Relaxed structures from a DFT study of a Si vacancy near the interface of Si2N2O on Si(001)

They can include metastable forms and reference structures, such as a clean host or a free molecule. Learned potentials proposed many of the starting structures, and made any amorphous part.

A periodic cell (H8N50O25Si160, charge +2), relaxed in r2SCAN:
243
Lattice="11.5491 0 0 0 11.5491 0 -0.0578 0.2343 28.0609" pbc="T T T"
O 7.371 7.486 0.114
N 11.346 0.227 0.169
N 3.518 3.317 0.353
Si 9.51 3.914 0.715
Si 6.554 11.479 0.654
Si 1.397 0.327 0.897
Si 5.111 3.693 0.923
Si 5.903 7.636 0.868
Si 1.381 7.764 0.903
Si 9.72 0.102 0.981
Si 10.489 7.811 0.997
Si 2.095 4.015 1.133
Si 5.818 1.807 2.113
Si 9.628 5.874 2.084
Si 5.965 9.65 2.104
Si 1.905 9.803 2.051
Si 5.587 5.713 2.192
Si 9.538 2.068 2.254
Si 9.767 9.678 2.257
Si 1.682 2.088 2.416
Si 1.929 5.976 2.364
Si 3.899 9.764 3.392
Si 3.808 1.928 3.501
Si 7.646 5.821 3.451
Si 7.631 1.997 3.593
Si 11.478 5.783 3.604
Si 7.79 9.63 3.57
Si 0.098 9.755 3.627
Si 11.369 2.053 3.748
Si 3.826 5.935 3.7
Si 7.694 0.04 4.915
Si 3.821 0.054 4.9
Si 3.82 3.896 4.895
Si 7.666 3.948 4.908
Si 7.676 7.714 4.918
Si 11.53 7.772 4.931
Si 3.855 7.902 4.934
Si 11.51 0.085 5.021
Si 11.474 3.958 5.062
Si 1.915 0.09 6.315
Si 5.751 0.074 6.262
Si 9.571 0.058 6.338
Si 1.91 3.923 6.311
Si 5.737 3.953 6.265
Si 1.911 7.803 6.301
Si 5.764 7.818 6.309
Si 9.595 7.771 6.307
Si 9.539 3.949 6.351
Si 5.748 2.021 7.617
Si 1.892 2.013 7.68
Si 9.562 2.001 7.674
Si 1.903 5.858 7.669
Si 5.726 5.859 7.655
Si 9.573 5.861 7.701
Si 1.877 9.72 7.684
Si 5.753 9.74 7.674
Si 9.562 9.695 7.699
Si 3.831 2.04 8.997
Si 7.637 2.011 9.026
Si 11.489 2.014 9.024
Si 3.815 5.855 9.039
Si 7.644 5.854 9.041
Si 3.82 9.739 9.032
Si 11.51 5.863 9.052
Si 7.643 9.742 9.07
Si 11.504 9.727 9.052
Si 7.638 0.133 10.436
Si 11.485 0.115 10.416
Si 3.819 0.15 10.376
Si 3.799 3.918 10.418
Si 7.655 3.909 10.414
Si 11.453 3.918 10.415
Si 3.818 7.793 10.365
Si 7.643 7.783 10.37
Si 11.492 7.802 10.414
Si 1.9 0.192 11.733
Si 1.911 7.823 11.727
Si 5.738 7.752 11.722
Si 5.696 0.143 11.798
Si 9.563 0.133 11.799
Si 1.837 3.941 11.75
Si 5.728 3.907 11.779
Si 9.542 3.908 11.842
Si 9.534 7.83 11.756
Si 5.72 9.689 13.022
Si 1.892 9.802 13.019
Si 5.739 5.829 13.111
Si 1.844 5.88 13.072
Si 9.508 5.911 13.102
Si 9.477 9.762 13.139
Si 1.819 2.047 13.232
Si 5.766 2.029 13.28
Si 9.591 1.977 13.278
Si 3.816 9.622 14.345
Si 11.515 9.828 14.304
Si 3.787 5.695 14.396
Si 11.449 5.98 14.396
Si 3.768 2.382 14.484
Si 7.615 5.885 14.53
Si 7.497 9.756 14.52
Si 7.689 1.953 14.714
Si 11.503 2.041 14.733
Si 3.612 7.657 15.657
Si 11.44 7.978 15.662
Si 7.841 3.994 15.919
Si -0.006 4.183 15.862
Si 7.448 7.846 15.857
Si 11.515 11.478 15.938
Si 7.354 11.542 16.121
Si 3.809 4.041 16.151
Si 4.27 10.345 16.514
Si 9.501 8.218 16.932
Si 1.73 7.779 17.094
Si 5.369 8.079 17.084
Si 5.945 3.729 17.223
Si 9.423 11.133 17.24
Si 1.931 10.965 17.287
Si 9.758 4.449 17.354
Si 1.769 4.606 17.359
O 9.506 1.052 18.017
N 1.834 9.325 18.005
N 1.659 6.246 18.051
N 9.176 9.591 18.091
N 6.143 2.228 18.198
H 10.103 3.369 18.294
Si 6.346 0.524 18.509
N 2.044 0.604 18.546
O 1.537 3.428 18.488
Si 9.802 6.591 18.496
O 5.192 7.225 18.485
N 6.334 4.707 18.639
N 8.29 7.143 19.123
N 5.01 11.162 19.271
Si 1.789 2.136 19.433
Si 8.949 1.481 19.473
Si 6.692 3.26 19.493
Si 5.493 5.947 19.467
Si 8.358 8.836 19.5
Si 3.467 0.314 19.591
N 11.066 7.087 19.646
Si 1.135 6.531 19.723
Si 1.734 9.412 19.721
N 7.59 0.47 19.759
N 8.297 3.02 19.946
H 7.936 6.667 19.949
O 6.865 9.368 19.882
N 3.448 1.998 19.952
N 4.121 5.08 20.013
O 0.186 9.697 20.133
N 2.158 7.865 20.352
O 10.166 1.124 20.467
Si 5.539 9.996 20.633
N 2.726 10.592 20.55
Si 4.16 3.368 20.679
O 5.761 3.085 20.823
N 1.353 5.271 20.797
O 6.292 6.45 20.84
Si 10.904 8.429 20.752
N 0.856 2.43 20.932
N 9.281 8.805 20.954
Si 3.016 5.426 21.262
N 4.774 8.576 21.383
Si 7.511 0.339 21.505
Si 10.893 2.022 21.603
Si 8.487 3.265 21.67
O 10.103 3.463 21.771
Si 1.361 3.851 21.796
Si 3.134 8.098 21.807
N 5.987 11.196 21.828
N 3.078 3.824 21.876
H 7.763 4.45 22.111
Si 5.937 7.444 22.111
O 0.02 8.164 22.204
Si 2.493 10.776 22.238
N 8.673 10.967 22.322
N 8.058 1.76 22.433
N 3.094 6.551 22.518
Si 8.704 9.289 22.49
O 3.638 0.19 22.748
N 7.193 8.469 22.743
O 1.123 11.428 22.75
N 2.636 9.251 22.952
Si 5.176 0.337 23.168
N 10.769 1.372 23.21
Si 9.134 0.699 23.389
N 5.191 2.047 23.354
H 6.063 2.555 23.426
N 0.817 4.234 23.433
N 5.407 6.388 23.474
H 6.841 8.757 23.658
Si 11.125 8.069 23.761
Si 0.842 1.037 23.871
O 7.969 6.062 23.879
N 9.763 9.137 23.909
N 2.209 2.103 23.954
Si 3.803 5.955 24.007
N 10.552 6.497 23.954
Si 3.885 2.584 24.288
N 3.507 4.295 24.441
Si 11.337 5.091 24.42
Si 6.549 5.965 24.625
Si 2.233 9.355 24.614
Si 1.899 3.654 24.675
Si 9.231 5.938 24.841
N 0.917 8.218 24.84
N 5.491 11.352 24.753
H 1.833 10.704 24.88
N 8.543 11.564 24.896
N 9.892 4.345 25.017
H 5.333 10.396 25.045
O 6.561 4.461 25.228
Si 9.224 10.033 25.283
O 0.586 0.666 25.433
N 3.238 6.779 25.415
O 3.483 9.299 25.717
O 6.451 7.104 25.791
N 0.707 5.518 25.864
Si 1.54 6.978 25.874
Si 5.451 0.951 26.037
N 4.143 2.037 25.952
N 6.885 1.948 26.13
O 8.091 9.182 26.097
N 9.821 1.732 26.322
N 1.643 3.211 26.339
O 8.935 6.677 26.26
O 10.42 10.48 26.298
Si 8.282 0.979 26.36
Si 9.783 3.426 26.447
Si 11.001 0.465 26.538
Si 6.892 3.613 26.598
Si 7.718 7.701 26.616
Si 3.574 7.954 26.646
Si 2.963 2.407 27.138
Si 0.818 4.408 27.253
N 8.388 3.873 27.364
N 2.011 7.677 27.39
O 5.483 11.627 27.424
O 5.803 4.221 27.587
H 10.022 8.194 27.649
N 10.805 3.986 27.699
O 4.733 8.042 27.734
O 2.432 0.994 27.8
N 8.161 0.288 28.003

A periodic cell (H8N50O25Si160, charge +2), relaxed in r2SCAN:
243
Lattice="11.5491 0 0 0 11.5491 0 -0.0578 0.2343 28.0609" pbc="T T T"
O 7.349 7.466 0.112
N 11.318 0.225 0.176
N 3.495 3.319 0.365
Si 9.482 3.906 0.725
Si 6.534 11.476 0.675
Si 1.373 0.324 0.902
Si 5.094 3.691 0.927
Si 5.889 7.619 0.879
Si 1.361 7.759 0.918
Si 9.693 0.096 0.992
Si 10.475 7.805 1
Si 2.072 4.016 1.145
Si 1.899 9.803 2.045
Si 5.82 1.81 2.115
Si 9.624 5.868 2.088
Si 5.964 9.64 2.106
Si 5.59 5.701 2.2
Si 9.526 2.063 2.26
Si 9.759 9.674 2.26
Si 1.671 2.083 2.42
Si 1.927 5.976 2.373
Si 3.903 9.763 3.381
Si 3.811 1.925 3.491
Si 7.652 5.818 3.46
Si 7.631 2.001 3.606
Si 11.478 5.78 3.607
Si 7.791 9.626 3.577
Si 0.097 9.753 3.623
Si 3.832 5.933 3.699
Si 11.362 2.051 3.753
Si 7.712 0.04 4.919
Si 3.842 0.052 4.887
Si 3.846 3.89 4.879
Si 7.692 3.951 4.921
Si 7.694 7.712 4.923
Si -0.005 7.772 4.924
Si 3.877 7.905 4.919
Si 11.524 0.082 5.019
Si 11.49 3.957 5.062
Si 1.943 0.083 6.297
Si 5.77 0.075 6.259
Si 9.595 0.061 6.344
Si 1.945 3.911 6.282
Si 5.757 3.957 6.262
Si 1.938 7.803 6.277
Si 5.781 7.822 6.305
Si 9.619 7.772 6.309
Si 9.569 3.96 6.37
Si 5.785 2.024 7.61
Si 1.962 5.848 7.621
Si 5.756 5.867 7.648
Si 1.946 2.008 7.652
Si 9.609 2.006 7.683
Si 9.62 5.879 7.721
Si 1.922 9.716 7.663
Si 5.782 9.742 7.67
Si 9.6 9.695 7.7
Si 0.018 2.014 9.008
Si 3.873 2.041 8.989
Si 7.677 2.021 9.019
Si 0.059 5.866 9.019
Si 3.843 5.862 9.026
Si 7.667 5.875 9.042
Si 0.012 9.72 9.033
Si 3.853 9.738 9.028
Si 7.678 9.744 9.06
Si 0.028 0.109 10.388
Si 7.691 0.136 10.417
Si 3.873 0.152 10.37
Si 0.002 3.929 10.381
Si 3.84 3.927 10.402
Si 7.693 3.926 10.402
Si 0.084 7.792 10.386
Si 3.858 7.794 10.366
Si 7.672 7.803 10.382
Si 9.655 7.75 11.637
Si 9.651 0.121 11.731
Si 5.748 7.769 11.743
Si 5.756 0.135 11.78
Si 1.972 0.193 11.751
Si 5.755 3.944 11.767
Si 9.631 3.914 11.76
Si 1.908 3.99 11.769
Si 2.012 7.891 11.803
Si 9.709 9.672 12.941
Si 9.592 5.878 13.049
Si 5.775 5.847 13.131
Si 1.933 5.928 13.115
Si 5.76 9.712 13.056
Si 5.793 2.041 13.223
Si 9.668 1.997 13.172
Si 1.864 2.063 13.221
Si 2.122 9.89 13.163
Si 7.766 9.532 14.206
Si 0.085 9.819 14.281
Si 3.809 2.419 14.447
Si 11.499 6.006 14.383
Si 7.707 5.774 14.473
Si 3.852 5.868 14.485
Si 7.765 1.947 14.555
Si -0.03 2.102 14.694
Si 4.051 9.889 14.681
Si 7.611 11.352 15.583
Si 7.616 7.736 15.735
Si -0.033 7.996 15.671
Si 3.782 7.828 15.785
Si 7.833 3.894 15.915
Si -0.022 4.221 15.859
Si 11.32 11.517 15.854
Si 3.809 4.088 16.128
Si 5.712 10.595 16.724
Si 9.556 8.198 16.929
Si 1.812 7.84 17.093
Si 5.665 8.098 17.093
Si 5.901 3.665 17.218
Si 9.273 11.089 17.194
Si 1.757 4.654 17.34
Si 9.727 4.407 17.353
Si 1.33 11.024 17.498
O 9.296 0.989 17.99
N 1.657 6.298 18.048
N 1.789 9.442 18.02
N 9.089 9.566 18.069
N 6.048 2.159 18.207
H 10.097 3.323 18.287
O 1.472 3.488 18.475
Si 9.763 6.559 18.489
O 5.33 7.213 18.462
Si 6.069 0.455 18.642
N 1.829 0.631 18.613
N 6.291 4.649 18.634
N 8.242 7.127 19.087
Si 1.674 2.212 19.44
Si 8.813 1.422 19.472
Si 6.609 3.199 19.487
Si 5.495 5.925 19.458
Si 8.272 8.815 19.498
N 4.804 11.159 19.554
Si 3.273 0.301 19.713
Si 1.093 6.527 19.718
N 11.001 7.018 19.673
N 7.442 0.435 19.801
Si 1.623 9.407 19.764
N 3.327 2.012 19.914
N 8.211 2.976 19.94
H 7.886 6.641 19.907
O 6.781 9.357 19.905
N 4.093 5.088 20.011
O 0.042 9.624 20.059
O 10.09 1.129 20.427
N 2.095 7.874 20.362
N 2.479 10.612 20.621
Si 4.087 3.359 20.657
Si 5.476 9.971 20.735
O 5.672 3.028 20.814
N 1.324 5.271 20.791
Si 10.808 8.366 20.759
N 0.764 2.462 20.934
O 6.267 6.43 20.852
N 9.189 8.746 20.962
Si 2.985 5.421 21.264
N 4.708 8.544 21.424
Si 7.452 0.299 21.549
Si 10.798 2.032 21.587
Si 8.393 3.238 21.663
O 10.004 3.466 21.762
Si 1.307 3.864 21.809
Si 3.07 8.087 21.84
N 3.027 3.814 21.869
N 5.979 11.116 21.951
H 7.645 4.412 22.095
Si 5.892 7.415 22.127
O -0.037 8.177 22.206
Si 2.398 10.756 22.308
N 8.668 10.949 22.317
N 7.998 1.735 22.445
N 3.035 6.536 22.531
Si 8.65 9.27 22.504
O 3.586 11.728 22.7
N 7.132 8.462 22.759
O 1.041 11.392 22.849
N 2.591 9.234 23.002
Si 5.109 0.311 23.209
N 10.712 1.39 23.203
Si 9.091 0.687 23.395
N 5.139 2.022 23.371
N 0.773 4.232 23.441
H 6.018 2.516 23.452
N 5.361 6.36 23.477
H 6.739 8.807 23.637
Si 11.08 8.066 23.773
Si 0.776 1.06 23.894
O 7.927 6.046 23.867
N 10.514 6.489 23.949
N 9.712 9.119 23.923
N 2.163 2.102 23.959
Si 3.758 5.942 24.016
Si 3.842 2.577 24.304
N 3.464 4.286 24.441
Si 11.294 5.087 24.431
Si 6.511 5.947 24.625
Si 1.858 3.655 24.686
Si 2.192 9.346 24.667
Si 9.188 5.93 24.831
N 5.387 11.339 24.801
N 0.866 8.211 24.864
H 1.804 10.697 24.944
N 8.492 11.555 24.899
N 9.851 4.339 25.021
H 5.234 10.386 25.105
O 6.533 4.445 25.228
Si 9.178 10.026 25.292
N 3.197 6.768 25.421
O 0.538 0.685 25.452
O 6.414 7.092 25.786
O 3.451 9.278 25.756
N 0.668 5.508 25.868
Si 1.5 6.968 25.888
N 4.105 2.048 25.968
Si 5.4 0.95 26.07
N 6.842 1.938 26.143
O 8.046 9.18 26.108
O 8.9 6.676 26.246
N 9.776 1.727 26.323
O 10.379 10.481 26.298
Si 8.24 0.971 26.37
N 1.612 3.213 26.35
Si 9.743 3.421 26.453
Si 10.956 0.465 26.554
Si 6.858 3.605 26.606
Si 7.68 7.692 26.612
Si 3.544 7.924 26.668
Si 2.931 2.414 27.154
Si 0.783 4.403 27.267
N 8.352 3.868 27.374
N 1.979 7.653 27.403
O 5.441 11.635 27.459
O 5.765 4.229 27.581
H 10.013 8.18 27.649
N 10.771 3.976 27.699
O 2.402 0.994 27.801
O 4.705 8.004 27.753
N 8.133 0.281 28.01

A periodic cell (H8N50O25Si160, charge +3, net moment 1 μB), relaxed in r2SCAN:
243
Lattice="11.5491 0 0 0 11.5491 0 -0.0578 0.2343 28.0609" pbc="T T T"
O 7.372 7.49 0.116
N 11.345 0.23 0.172
N 3.512 3.322 0.354
Si 6.557 11.479 0.647
Si 9.507 3.916 0.708
Si 1.396 0.33 0.894
Si 5.104 3.692 0.921
Si 5.904 7.638 0.861
Si 1.38 7.767 0.897
Si 9.72 0.104 0.977
Si 10.486 7.815 0.992
Si 2.089 4.02 1.128
Si 5.809 1.805 2.128
Si 9.626 5.877 2.085
Si 5.959 9.652 2.111
Si 1.904 9.802 2.057
Si 5.592 5.715 2.197
Si 9.535 2.076 2.258
Si 9.768 9.678 2.262
Si 1.684 2.093 2.424
Si 1.926 5.979 2.366
Si 7.648 5.821 3.45
Si 3.896 9.768 3.392
Si 3.805 1.923 3.508
Si 7.629 1.994 3.593
Si 11.474 5.787 3.602
Si 7.788 9.636 3.568
Si 0.099 9.759 3.628
Si 11.367 2.049 3.749
Si 3.826 5.934 3.696
Si 3.82 0.052 4.911
Si 3.816 3.898 4.902
Si 7.665 3.951 4.911
Si 7.678 7.715 4.918
Si 11.529 7.774 4.932
Si 3.854 7.902 4.934
Si 7.693 11.588 4.923
Si 11.511 0.085 5.028
Si 11.473 3.963 5.063
Si 1.914 0.091 6.321
Si 5.751 0.076 6.268
Si 9.571 0.058 6.341
Si 1.907 3.921 6.312
Si 5.737 3.95 6.265
Si 1.909 7.803 6.299
Si 5.764 7.82 6.307
Si 9.595 7.774 6.305
Si 9.537 3.945 6.35
Si 5.747 2.022 7.622
Si 1.89 2.014 7.684
Si 9.561 1.999 7.676
Si 1.901 5.859 7.668
Si 5.728 5.862 7.651
Si 9.575 5.863 7.695
Si 1.88 9.718 7.685
Si 5.754 9.74 7.676
Si 9.565 9.696 7.701
Si 3.831 2.041 8.999
Si 7.639 2.012 9.026
Si 11.488 2.013 9.026
Si 3.815 5.854 9.035
Si 7.646 5.853 9.037
Si 3.821 9.739 9.033
Si 11.508 5.863 9.05
Si 7.645 9.742 9.071
Si 11.505 9.726 9.053
Si 7.64 0.133 10.437
Si 11.487 0.114 10.417
Si 3.821 0.151 10.376
Si 3.798 3.921 10.416
Si 7.657 3.911 10.409
Si 11.448 3.919 10.411
Si 3.821 7.793 10.362
Si 7.648 7.783 10.367
Si 11.495 7.801 10.412
Si 1.904 0.19 11.733
Si 1.832 3.946 11.744
Si 1.913 7.824 11.725
Si 5.74 7.752 11.718
Si 5.696 0.144 11.797
Si 9.566 0.131 11.799
Si 5.731 3.913 11.773
Si 9.542 3.908 11.842
Si 9.537 7.829 11.755
Si 5.729 9.69 13.02
Si 1.898 9.801 13.022
Si 5.746 5.832 13.108
Si 1.842 5.881 13.067
Si 9.51 5.91 13.1
Si 9.481 9.759 13.137
Si 1.809 2.052 13.224
Si 5.774 2.036 13.272
Si 9.59 1.976 13.276
Si 3.826 9.616 14.344
Si -0.031 9.825 14.303
Si 3.766 2.449 14.442
Si 3.788 5.693 14.385
Si 11.45 5.978 14.395
Si 7.62 5.883 14.529
Si 7.503 9.753 14.52
Si 7.69 1.953 14.715
Si 11.501 2.042 14.735
Si 3.613 7.649 15.661
Si 11.441 7.975 15.661
Si 7.845 3.993 15.92
Si -0.008 4.183 15.862
Si 7.456 7.841 15.855
Si 11.512 11.476 15.936
Si 7.352 11.539 16.119
Si 3.809 4.044 16.161
Si 4.27 10.3 16.535
Si 9.506 8.215 16.936
Si 1.727 7.774 17.097
Si 5.38 8.058 17.086
Si 5.951 3.729 17.225
Si 9.422 11.13 17.245
Si 1.923 10.963 17.293
Si 9.758 4.448 17.358
Si 1.762 4.606 17.362
O 9.507 1.05 18.017
N 1.834 9.322 18.005
N 1.656 6.245 18.053
N 9.177 9.588 18.09
N 6.146 2.226 18.197
H 10.107 3.363 18.292
Si 6.344 0.525 18.515
N 2.043 0.603 18.545
O 1.536 3.426 18.486
Si 9.803 6.588 18.501
O 5.195 7.219 18.49
N 6.336 4.704 18.641
N 8.29 7.141 19.121
N 5.008 11.159 19.267
Si 1.788 2.135 19.434
Si 8.951 1.479 19.473
Si 6.693 3.257 19.495
Si 5.495 5.941 19.474
Si 8.357 8.834 19.502
Si 3.466 0.313 19.592
N 11.065 7.085 19.649
Si 1.134 6.53 19.727
Si 1.734 9.409 19.723
N 7.591 0.468 19.757
N 8.299 3.019 19.946
H 7.934 6.665 19.946
O 6.864 9.368 19.876
N 3.448 1.996 19.95
N 4.123 5.076 20.015
O 0.185 9.695 20.129
N 2.158 7.863 20.353
O 10.167 1.12 20.467
Si 5.538 9.992 20.632
N 2.726 10.59 20.55
Si 4.161 3.364 20.681
O 5.762 3.079 20.824
N 1.354 5.268 20.797
O 6.295 6.446 20.844
Si 10.903 8.429 20.753
N 0.856 2.427 20.932
N 9.28 8.803 20.955
Si 3.017 5.423 21.264
N 4.774 8.573 21.382
Si 7.511 0.337 21.505
Si 10.893 2.02 21.602
Si 8.488 3.265 21.67
O 10.105 3.461 21.772
Si 1.361 3.849 21.795
Si 3.135 8.095 21.808
N 5.986 11.195 21.824
N 3.078 3.821 21.878
H 7.764 4.45 22.111
Si 5.937 7.443 22.112
O 0.022 8.168 22.204
Si 2.494 10.774 22.238
N 8.671 10.965 22.324
N 8.059 1.759 22.431
N 3.092 6.549 22.52
Si 8.702 9.288 22.491
O 3.637 0.19 22.749
N 7.19 8.473 22.743
O 1.122 11.424 22.751
N 2.639 9.25 22.952
Si 5.176 0.335 23.166
N 10.77 1.37 23.211
Si 9.135 0.698 23.385
N 5.194 2.045 23.356
H 6.064 2.556 23.415
N 0.817 4.233 23.433
N 5.405 6.389 23.476
H 6.822 8.786 23.643
Si 11.126 8.072 23.76
Si 0.843 1.035 23.869
O 7.968 6.065 23.881
N 9.764 9.137 23.911
N 2.21 2.101 23.955
Si 3.802 5.954 24.007
N 10.553 6.5 23.953
Si 3.886 2.585 24.283
N 3.507 4.293 24.442
Si 11.336 5.093 24.417
Si 6.547 5.968 24.626
Si 2.236 9.358 24.613
Si 1.9 3.652 24.67
Si 9.231 5.942 24.84
N 0.917 8.222 24.842
N 5.491 11.349 24.753
H 1.841 10.707 24.881
N 8.546 11.564 24.897
N 9.892 4.347 25.017
H 5.321 10.395 25.045
O 6.558 4.464 25.232
Si 9.225 10.032 25.283
O 0.587 0.666 25.435
N 3.236 6.776 25.417
O 3.485 9.298 25.719
O 6.45 7.105 25.796
N 0.701 5.524 25.866
Si 1.538 6.981 25.872
Si 5.45 0.951 26.032
N 4.143 2.038 25.951
N 6.885 1.947 26.132
O 8.092 9.186 26.104
N 9.821 1.733 26.328
N 1.641 3.214 26.338
O 8.937 6.68 26.261
O 10.417 10.483 26.306
Si 8.283 0.98 26.352
Si 9.783 3.428 26.444
Si 10.999 0.467 26.533
Si 6.892 3.612 26.595
Si 7.719 7.703 26.614
Si 3.575 7.952 26.643
Si 2.962 2.411 27.131
Si 0.814 4.412 27.246
N 8.387 3.874 27.363
N 2.01 7.678 27.39
O 5.482 11.63 27.425
O 5.804 4.21 27.593
H 10.018 8.199 27.646
N 10.805 3.985 27.7
O 4.729 8.039 27.738
O 2.434 1.002 27.807
N 8.161 0.291 28.008

A periodic cell (H8N50O25Si160, charge +4), relaxed in r2SCAN:
243
Lattice="11.5491 0 0 0 11.5491 0 -0.0578 0.2343 28.0609" pbc="T T T"
N 11.336 0.2 0.148
O 7.36 7.55 0.134
N 3.498 3.304 0.339
Si 9.518 3.878 0.738
Si 6.552 11.463 0.656
Si 1.379 0.312 0.892
Si 5.089 3.683 0.906
Si 5.88 7.666 0.872
Si 1.373 7.771 0.899
Si 9.717 0.08 0.969
Si 10.479 7.807 0.999
Si 2.082 4.008 1.124
Si 5.81 1.808 2.128
Si 9.628 5.864 2.091
Si 5.95 9.662 2.14
Si 1.897 9.8 2.071
Si 5.588 5.717 2.181
Si 9.542 2.047 2.276
Si 9.767 9.669 2.273
Si 1.677 2.084 2.425
Si 1.926 5.975 2.361
Si 7.645 5.828 3.445
Si 3.889 9.785 3.405
Si 3.804 1.932 3.507
Si 7.628 2.005 3.6
Si 11.477 5.796 3.606
Si 7.789 9.645 3.581
Si 0.096 9.767 3.639
Si 3.829 5.942 3.688
Si 11.37 2.057 3.765
Si 3.824 0.07 4.923
Si 7.697 0.052 4.935
Si 3.819 3.911 4.906
Si 7.668 3.966 4.92
Si 7.683 7.722 4.924
Si 11.534 7.783 4.943
Si 3.858 7.911 4.935
Si 11.518 0.095 5.045
Si 11.476 3.979 5.077
Si 1.922 0.117 6.332
Si 5.755 0.099 6.277
Si 1.915 3.945 6.32
Si 5.741 3.972 6.272
Si 1.918 7.824 6.303
Si 5.768 7.84 6.308
Si 9.598 7.792 6.312
Si 9.574 0.085 6.352
Si 9.539 3.976 6.367
Si 5.755 2.045 7.631
Si 1.901 2.041 7.694
Si 9.575 2.026 7.69
Si 1.914 5.888 7.674
Si 5.734 5.889 7.659
Si 9.586 5.9 7.72
Si 1.895 9.743 7.689
Si 9.576 9.718 7.707
Si 5.761 9.761 7.68
Si 7.649 2.047 9.034
Si 11.505 2.044 9.04
Si 3.843 2.072 9.008
Si 3.825 5.891 9.046
Si 3.831 9.773 9.04
Si -0.018 5.907 9.063
Si 7.645 5.898 9.056
Si 7.652 9.775 9.073
Si 11.52 9.76 9.052
Si 11.518 0.138 10.427
Si 3.839 0.184 10.385
Si 7.658 0.164 10.437
Si 3.813 3.958 10.418
Si 7.669 3.952 10.411
Si 11.471 3.961 10.409
Si 3.831 7.835 10.374
Si 7.642 7.836 10.392
Si -0.015 7.852 10.426
Si 1.853 3.983 11.749
Si 9.562 7.875 11.74
Si 1.932 0.203 11.758
Si 5.72 0.19 11.801
Si 9.588 0.163 11.795
Si 5.744 3.975 11.778
Si 9.565 3.958 11.83
Si 5.723 7.835 11.763
Si 1.946 7.891 11.768
Si 1.857 5.921 13.063
Si 5.743 5.896 13.112
Si 9.517 5.963 13.081
Si 5.707 9.781 13.083
Si 9.504 9.788 13.126
Si 1.999 9.854 13.117
Si 9.633 2.028 13.245
Si 1.836 2.081 13.219
Si 5.815 2.09 13.259
Si -0.003 9.834 14.292
Si 3.803 2.481 14.418
Si 3.785 5.797 14.402
Si 11.458 5.989 14.379
Si 7.63 5.989 14.511
Si 7.531 9.804 14.514
Si 3.904 9.807 14.582
Si -0.02 2.05 14.727
Si 7.751 2.04 14.677
Si 11.425 7.98 15.64
Si 3.634 7.713 15.698
Si 0.01 4.188 15.842
Si 7.886 4.097 15.863
Si 7.41 7.916 15.886
Si -0.026 11.472 15.927
Si 7.514 11.618 16.044
Si 3.833 4.091 16.129
Si 9.49 8.254 16.922
Si 4.262 10.399 17.007
Si 1.706 7.741 17.088
Si 5.997 3.853 17.155
Si 5.329 8.151 17.203
Si 9.477 11.172 17.227
Si 9.777 4.49 17.328
Si 1.778 4.579 17.347
Si 1.842 10.902 17.31
O 9.517 1.091 18.014
N 1.666 6.212 18.038
N 1.719 9.248 18.023
N 6.256 2.356 18.064
N 9.178 9.63 18.097
Si 6.384 0.649 18.219
H 10.065 3.401 18.274
N 4.798 11.475 18.335
N 1.91 0.592 18.536
O 1.525 3.422 18.487
Si 9.825 6.619 18.475
N 6.337 4.771 18.617
O 5.199 7.277 18.608
N 8.316 7.163 19.128
Si 3.454 0.34 19.375
Si 8.893 1.508 19.44
Si 1.733 2.11 19.422
Si 6.696 3.303 19.435
Si 5.475 5.935 19.486
Si 8.399 8.851 19.497
N 11.109 7.101 19.616
N 7.473 0.525 19.666
Si 1.16 6.495 19.708
Si 1.822 9.363 19.726
N 3.417 1.972 19.905
N 8.286 3.058 19.943
H 7.957 6.669 19.94
N 4.105 5.07 20.038
O 6.905 9.36 20.008
O 0.309 9.693 20.244
N 2.227 7.802 20.359
N 2.896 10.569 20.437
O 10.075 1.101 20.464
Si 4.133 3.331 20.642
O 5.739 3.05 20.743
Si 10.98 8.409 20.746
N 1.331 5.248 20.811
N 0.802 2.409 20.915
O 6.342 6.287 20.892
N 9.358 8.804 20.938
Si 2.99 5.373 21.289
Si 7.448 0.359 21.411
Si 6.015 9.51 21.372
Si 10.845 1.985 21.58
N 4.808 8.335 21.619
Si 8.454 3.26 21.666
O 10.07 3.427 21.803
Si 1.322 3.814 21.79
N 5.941 11.154 21.816
N 3.046 3.758 21.86
Si 3.111 7.998 21.864
Si 2.537 10.768 22.123
H 7.742 4.433 22.159
Si 5.903 7.128 22.209
O 0.042 8.071 22.206
N 8.599 10.96 22.26
N 7.998 1.74 22.395
Si 8.806 9.316 22.442
N 3.059 6.462 22.59
N 7.095 8.574 22.577
O 1.146 11.418 22.624
O 3.627 11.693 22.797
N 2.606 9.244 22.881
Si 5.16 0.319 23.188
N 10.734 1.291 23.17
Si 9.081 0.678 23.345
N 5.177 2.021 23.342
H 6.041 2.538 23.436
N 0.781 4.19 23.445
H 6.781 8.856 23.515
N 5.4 6.197 23.563
Si 0.819 0.956 23.807
Si 11.141 8.027 23.753
N 2.176 2.036 23.941
O 7.936 6.176 23.928
N 9.772 9.12 23.874
N 10.533 6.479 23.984
Si 3.757 5.856 24.071
Si 3.85 2.516 24.28
Si 11.314 5.064 24.44
N 3.464 4.211 24.462
Si 2.235 9.345 24.553
Si 1.855 3.568 24.663
Si 6.556 5.888 24.725
N 0.936 8.195 24.818
H 1.851 10.696 24.83
N 5.489 11.303 24.763
Si 9.214 5.936 24.874
N 8.518 11.531 24.86
N 9.854 4.335 25.039
H 5.19 10.377 25.053
O 6.679 4.379 25.248
Si 9.197 10.006 25.257
O 0.547 0.584 25.376
N 3.234 6.714 25.465
O 3.499 9.248 25.639
N 4.117 1.978 25.946
N 0.673 5.514 25.888
Si 1.529 6.962 25.887
O 6.402 7.023 25.88
O 8.051 9.124 26.015
Si 5.431 0.901 26.051
N 6.867 1.888 26.145
Si 8.273 0.933 26.341
N 9.807 1.696 26.3
N 1.603 3.167 26.336
O 8.905 6.641 26.311
O 10.37 10.446 26.298
Si 10.985 0.427 26.508
Si 9.767 3.39 26.461
Si 6.905 3.538 26.639
Si 7.69 7.679 26.638
Si 3.567 7.947 26.639
Si 2.942 2.381 27.128
Si 0.801 4.384 27.248
N 8.382 3.803 27.415
N 1.997 7.707 27.383
O 5.46 11.589 27.445
O 5.777 4.176 27.561
N 10.798 3.945 27.707
O 4.713 8.086 27.739
H 10.002 8.204 27.655
O 2.422 0.974 27.809
N 8.156 0.254 28.001
